DFT results

When orthorhombic NaBiC2O6 (Pmc2_1) is calculated with r2SCAN shifted to the HSE06 gap + spin-orbit coupling, the static index of refraction (electronic only) is 1.88, the high-frequency relative permittivity is 3.55, the index of refraction at 589 nm is 1.93, the long-wavelength birefringence is 0.190, the birefringence Δn at 589 nm is 0.208 and the Abbe number is 27. We ran r2SCAN+rVV10 shifted to the HSE06 gap on rhombohedral Np3CeRb4S8 (R-3m) and found that its static index of refraction (electronic only) is 2.31, its high-frequency relative permittivity is 5.36, its index of refraction at 589 nm is 2.69, its long-wavelength birefringence is 0.337, its birefringence Δn at 589 nm is 0.714 and its direct absorption onset at α = 1 μm⁻¹ is 1.69 eV.